First-principles data

Li3Sn3Ge2 (space group P6_3/mcm) was studied in r²SCAN, where its volume equals 20.0 Å^3/atom.

Within r2SCAN+rVV10, Ti3Ta (space group Fm-3m) is found to have a volume of 17.3 Å^3/atom.

Within r²SCAN, NaC6 (space group R3m) is found to have a volume of 10.6 Å^3/atom.

Within HSE06+D3, Li2AgPS4 (space group Pmn2_1) is found to have a volume of 18.9 Å^3/atom.

Within HSEsol, RhSiTe (space group P2_1/c) is found to have a volume of 18.4 Å^3/atom.

K3Ni5O10 (space group Cm) was studied in r2SCAN+U, where its volume equals 12.2 Å^3/atom.

Within r2SCAN+rVV10, SrPb4Te5 (space group R-3m) is found to have a volume of 34.8 Å^3/atom.

Within r²SCAN, CsScP2Se6 (space group P312) is found to have a volume of 34.1 Å^3/atom.

Within optB86b-vdW, KSi2 (space group P-3m1) is found to have a volume of 25.2 Å^3/atom.

Within HSE, MgNbO3 (space group R3c) is found to have a volume of 11.1 Å^3/atom.

Within GGA-PBEsol, HfTaW2C (space group P4/mmm) is found to have a volume of 15.1 Å^3/atom.

InZr3N4 (space group R-3m) was studied in r²SCAN, where its volume equals 12.3 Å^3/atom.